{"compound": "zircon-type hafnium orthosilicate", "system": "N_{O}, charge +3, spin 1, about C1 symmetry, nucleus: O with 1 Si at 1.63 Å and 2 Hf at 2.15 to 2.22 Å, 2.92 Å from the atom with the most spin", "method": "r²SCAN on HSE06 geometries", "remark": "this charge is never the stable one; a lower, rearranged state exists; in a test radical the isotropic part was over 25% off the all-electron value", "isotropic hyperfine interaction with the oxygen-17 nucleus [MHz]": -2.63, "electron–nuclear dipolar coupling constant T for ¹⁷O (A∥ = A_iso + 2T) [MHz]": -1.67}
{"compound": "fully passivated Ge(100)-2×1 with one OH on each dimer atom along one side of the row and one H on each along the other", "system": "band of the O-H stretch of OH bonded to Ge (the higher in wavenumber of 2 such; one mode per cell) at the reacting site after the step O-H* + HfCl4 → O-HfCl3* + HCl, in-plane cell area of 1.3 nm²", "method": "PBEsol", "remark": "not checked against measurements; the product may have lower forms", "I_IR per cell (E ⊥ surface) [km/mol]": 21}
{"compound": "GaN (gallium(III) nitride)", "system": "As_{Ga}, charge +1, spin 1/2, about C3v symmetry, nucleus: Ga with 4 N at 1.95 Å, 3.03 Å from the atom with the most spin", "method": "DD-PBE0 on HSE06 geometries", "remark": "this charge is never the stable one", "⁶⁹Ga nuclear quadrupole coupling eQV_zz/h [MHz]": 2.33, "spin density integrated over the atom's Voronoi cell [electrons]": 0.003}
{"compound": "RuAl (ruthenium aluminide)", "space_group": "Pm-3m", "system": "surface step with line direction [001] on the (110) plane, (210) vicinal model, 6.3 Å terrace width, non-reconstructed one-layer step, energetically preferred edge termination in PBEsol halfway between the chemical potential limits, 8-coordinate Al as its lowest-coordinated atom, aluminum surplus of 0.5 atoms per edge repeat referenced to crystal and terraces", "method": "RPBE on rescaled PBEsol geometries", "remark": "the same calculation in r2SCAN+rVV10 missed its lab check; the unreconstructed terrace may be unstable against steps", "step formation energy per period at chemical potentials midway between the elemental limits [meV]": -219, "E_step per unit length (μ midway between the pure-element limits) [meV/Å]": -72.6, "ledge energy per edge period in equilibrium with a pure ruthenium reservoir [meV]": 96, "ledge energy per edge period in equilibrium with a pure aluminum reservoir [meV]": -534}
{"compound": "Cu2O(100) with 5.6 bridging OH per nm² (a model of copper's native oxide)", "system": "reaction [C2H3O2]* + MoCl5 → Cl* + [C2H3O2]MoCl4* at a full inhibitor layer of acetic acid (bound by AcOH + OH* → C2H3O2* + H2O; 5.6 per nm²), less one molecule per cell,, 1.43 nm² cell, gas at 10 Pa", "method": "transition-state theory on HSE06-D3(BJ)//r²SCAN+rVV10", "remark": "not checked against measurements; from a constrained structure, not a true saddle; in the adsorbed product the ligand only bridges to the surface; the constraint may raise the top; the product can fall back, so it assumes a further step that takes 1 s; with estimated vibrations", "log10(net TOF / s⁻¹) at 250 °C, without competing reactions": 2.9, "log10(net TOF / s⁻¹) at 400 °C, without competing reactions": 0.0, "log10(net TOF / s⁻¹) at 550 °C, without competing reactions": -2.5}
{"compound": "NiAl", "space_group": "Pm-3m", "system": "step along [011] on the Al-ended (100) surface, unreconstructed, one layer high, from the vicinal (5 -1 1) surface with terraces 10.1 Å wide, second lowest-energy edge termination in PBEsol at midway chemical potentials, whose least coordinated atom is Al with 6 neighbours, stoichiometric", "method": "r²SCAN+rVV10 on rescaled PBEsol geometries", "remark": "such dipoles came out smaller than the few measured ones", "step dipole moment per repeat unit (positive when it reduces the work function) [D]": 0.050}
{"compound": "thermal atomic layer deposition of Mo on Mo(321) from Mo(CO)6 and HCOOH, with Mo(CO)6 dosed first", "system": "doses: 10 Pa for 2 s then 100 Pa for 10 s, with 5 s purges", "method": "a mean-field microkinetic model on r²SCAN+rVV10//rev-vdW-DF2 (worse than guessing on published processes)", "remark": "this model missed its lab check; every site acts as a step edge in the model; the model has no sink for the precursor's carbon, so any that stays limits growth; saturation is unsure, as dense layers rebuild the surface; no growth of Mo, with solid C favoured; that may be false, as this functional puts deposition too far uphill; not yet steady", "net Mo growth per cycle at 100 °C [atoms/nm²]": 0.019}
{"compound": "amorphous multicomponent oxide with In, Ga and Zn cations in a mole ratio of 5:1:3", "system": "O atom (bonded to 3 In and 1 Zn; 2.80 Å from the defect) at interstitial H (charge -1; as a hydroxyl; nearest metals In at 2.5 Å, In at 2.6 Å, In at 2.6 Å, In at 2.7 Å and Zn at 3.4 Å)", "method": "r2SCAN", "remark": "such values missed their lab check; a learned potential made the glass; it may ionize in a larger cell; metals trap two of the electrons, and in HSE06 such forms are almost never as stable as charge +1; includes a lasting rearrangement of the glass", "¹⁷O QCC (C_Q) [MHz]": -2.38, "asymmetry parameter of the nuclear quadrupole interaction": 0.57}
{"compound": "amorphous hydrogenated silicon carbonitride (a-SiCN:H) containing 21 at.% hydrogen (Si46N32C26H28 model)", "system": "one CH4 molecule", "method": "transition-state theory on rev-vdW-DF2 on r²SCAN+rVV10 geometries", "remark": "not checked against measurements; the glass is a bond-switching model; for the intact gas, which may also react with the glass; uncertain by an order of magnitude or more; a real film may be far more permeable", "base-10 logarithm of the dilute-gas permeability P in mol/(m s Pa) at 25 °C, median across 5 cells": -69.6, "base-10 logarithm of the dilute-gas permeability P in mol/(m s Pa) at 200 °C, median across 5 cells": -49.7, "base-10 logarithm of the dilute-gas permeability P in mol/(m s Pa) at 400 °C, median across 5 cells": -39.6}
{"compound": "wurtzite beryllia", "space_group": "P63mc", "system": "H_{i} diffusion, path: the lowest for long-range travel within one plane, charge -1", "method": "r2SCAN", "remark": "not checked against measurements", "ΔP_min, lowest principal value of the transition-state elastic dipole tensor less the orientational average of the ground-state one (P > 0 for expansion) [eV]": -0.5, "intermediate principal value of the saddle-point elastic dipole tensor relative to the orientation-averaged ground state (positive = expansive) [eV]": 1.9, "max. principal value of the migration dipole tensor, transition state minus orientational average of the ground state (> 0 for expansion) [eV]": 13.9}
{"compound": "amorphous InGaZnO4", "system": "O atom (of a hydroxyl; neighbours In at 2.24 Å (which has 5 O), In at 2.28 Å (6 O), In at 2.40 Å (5 O); H at 0.973 Å; 0.97 Å from the defect) at interstitial H (charge -1; as a hydroxyl; nearest metals Zn at 2.4 Å, Zn at 2.6 Å, In at 2.8 Å, In at 2.8 Å and In at 2.9 Å)", "method": "r2SCAN", "remark": "not checked against measurements; a learned potential made the glass; it may ionize in a larger cell; metals trap two of the electrons, and in HSE06 such forms are almost never as stable as charge +1; without the cell's charged background, about 0.2 eV higher per unit of positive charge; with the core hole its sign may differ", "initial-state ΔBE(O 1s) vs. the O mean in the defect-free film [eV]": 0.59, "initial-state O 1s core-level binding energy shift relative to the same atom in the defect-free structure [eV]": 1.09}
{"compound": "wurtzite AlN with Be on 4.17% of the cation sites and Ge on 4.17% of the cation sites", "system": "stress-free, one quasi-random Al44Be2Ge2N48 cell", "method": "r²SCAN+rVV10", "crystal volume per cation-sublattice site [Å³]": 20.58, "lattice parameter ratio c/a": 1.604, "mean wurtzite internal parameter u": 0.3812}
{"compound": "gas-phase dissociation BiPh3⁺ → BiPh2 + Ph⁺", "method": "ωB97M-V//ωB97X-D3(BJ)", "remark": "not checked against measurements", "dissociation energy at 0 K [eV]": 3.12}
{"compound": "the aqueous equilibrium [Hg(H2O)6]²⁺ + C2H4NO2⁻ ⇌ [Hg(C2H5NO2)(OH)]⁺ + 5 H2O", "system": "ligand, in any protonation state: glycinate", "method": "r²SCAN-D4/SMD//B3LYP-D4 with no outer waters", "remark": "the same calculation in ωB97M-V/SMD missed its lab check; the method's mean absolute error on like measurements is 8.8 log units", "log K for binding at 25 °C": 20.3}
{"compound": "gas-phase electron-impact dissociative ionization YBr2(NH2) + e⁻ → Br⁺ + YBr(NH2) + 2e⁻", "method": "PBE0-D3(BJ)//ωB97X-D3(BJ)", "remark": "not checked against measurements", "thermodynamic threshold (T = 0 K) [eV]": 16.45}
{"compound": "gaseous RuH2(CO)⁺", "system": "doublet, rearranged, cation of: carbonyldihydridoruthenium", "method": "B2GP-PLYP-D3(BJ)//ωB97X-D3(BJ)", "remark": "a ground state's spin is unsure", "E_elec(S = 3/2) − E_elec(S = 1/2) [eV]": -0.01}